DFT results

triclinic MoTaRbO$_6$ in P1 | r²SCAN, of the electrons alone, at long wavelengths | refractive index: 2.088 | birefringence Δn: 0.073
Zr3Cu4Ge2 in P-62m | r2SCAN | theoretical band-gap energy: 0.00 eV
Lu3H2O3I in R3m | r²SCAN+D3 | volume: 14.5 Å³ per atom
monoclinic CsAsO$_2$ in P2$_1$ | r²SCAN+rVV10 | volume: 23.2 Å³ per atom
tetragonal WGeSi in P4/nmm | r2SCAN | phonon-limited resistivity at 300 K along the most conductive direction (r2SCAN): 9.75 uOhm cm | resistivity anisotropy ρ$_{max}$/ρ$_{min}$ (r2SCAN): 1.33 | electrical resistivity due to phonon scattering at 77 K, calculated with Ziman's formula and the r2SCAN functional: 1.39 uOhm cm | phonon-limited temperature coefficient of resistivity α (r2SCAN, 300 K): 0.39 % per K | Drude momentum relaxation time at T = 300 K calculated with r²SCAN: 51.7 fs | unscreened plasma frequency ω$_p$ from the r²SCAN functional: 2.85 eV
IrGe in Pnma | PBEsol | electron-phonon resistivity at 300 K along the direction of highest conductivity: 21.26 uOhm cm | electrical resistivity anisotropy ratio (max/min): 4.22 | electron-phonon resistivity at 77 K in the Ziman approximation: 7.81 uOhm cm | phonon-limited temperature coefficient of resistivity α (300 K): 0.35 % per K | Drude relaxation time at 300 K: 5.5 fs | DFT-PBEsol intraband plasma frequency: 4.86 eV
hexagonal Zr$_2$SbN in P6$_3$/mmc | r2SCAN | theoretical band-gap energy: 0.00 eV
monoclinic Cr$_2$NiS$_4$ in C2/m | r2SCAN | D$_{calc}$: 4.28 g/cc | cohesive energy: 4.24 eV/atom
orthorhombic BaGe in Cmcm | r2SCAN | D$_{calc}$: 5.27 g/cc | formation energy with respect to competing phases: -30 meV per atom | cohesive energy: 3.67 eV/atom | DOS at the Fermi level: 0.23 per eV per atom
monoclinic Li$_2$LaO$_3$H in P2$_1$/m | HSE06 | volume: 12.5 Å³ per atom
orthorhombic Sr$_2$Ba$_3$Ge$_3$ in Fmm2 | r2SCAN | spin polarization P of the electric current (P < 0 for minority spin): 0.0 % | smallest principal plasma frequency: 0.62 eV | plasma frequency maximized over polarization directions: 0.93 eV | resistivity–MFP product: 240.7 10⁻¹⁶ Ω m² | (ρλ)_min (best transport axis): 176.7 10⁻¹⁶ Ω m² | product of bulk resistivity and mean free path along the least favourable axis: 374.0 10⁻¹⁶ Ω m²
monoclinic Hg$_2$P$_3$Cl in C2/c | r²SCAN+rVV10 | D$_{calc}$: 6.70 g/cc | formation energy with respect to competing phases: -44 meV per atom | cohesive energy: 2.55 eV/atom
orthorhombic AlTc$_3$MoB$_4$ in Pmm2 | time-dependent LDA | position of the main maximum of −Im(1/ε) in TD-DFT: 26.1 eV
tetragonal ordered Mg$_{0.5}$Zn$_{0.5}$Te in I$\bar{4}$2d, temperature: 300, carriers: electrons, doping: 19 | strained cells' stresses (r²SCAN+rVV10) | longitudinal modulus used as AMSET input: 68 GPa
cubic AuIrSc$_2$ in Fm$\bar{3}$m | r2SCAN | theoretical band-gap energy: 0.00 eV
CaCu4Sn2 in I4/mcm | r2SCAN | volume: 17.8 Å³ per atom
cubic Ac$_3$Po$_4$ in I$\bar{4}$3d | PBEsol | mean linear thermal expansion coefficient at 300 K (full QHA, PBEsol): 17.9 10⁻⁶/K | fraction of the positive expansion contribution compensated by NTE modes (mode Grüneisen parameter γ$_i$ < 0) at 300 K, calculated with PBEsol: 0.0 %
hexagonal AlBaSi$_3$ in P6$_3$/mmc | a learned potential, on a structure that the potential relaxed and DFT didn't | V$_{MLIP}$ (MLIP-relaxed geometry, not DFT-relaxed): 21.80 Å³ per atom | E$_f$ (MLIP energy and geometry, not DFT-relaxed): -0.057 eV/atom | MLP-predicted formation energy with respect to competing phases for a structure relaxed by the MLP only, without DFT: 255 meV per atom
trigonal K$_2$ZrP$_2$O$_8$ in P$\bar{3}$ | r2SCAN | formation enthalpy: -2.82 eV/atom
gamma-ZrH in P42/mmc | r2SCAN | D$_{calc}$: 5.84 g/cc | formation energy with respect to competing phases: -11 meV per atom | cohesive energy: 4.50 eV/atom | DOS at the Fermi level: 0.43 per eV per atom
davemaoite (CaSiO$_3$) in Pm$\bar{3}$m | HSE06 | theoretical band-gap energy: 5.89 eV
tetragonal HgMg$_2$Ca$_2$ in I4/mmm | r2SCAN | theoretical band-gap energy: 0.00 eV
orthorhombic BeOHF in Pna2$_1$ | r2SCAN | magnetic moment: 0.00 Bohr magnetons per atom
tetragonal AlBiSCl$_4$ in I$\bar{4}$ | r²SCAN+rVV10 | magnetic moment: 0.00 Bohr magnetons per atom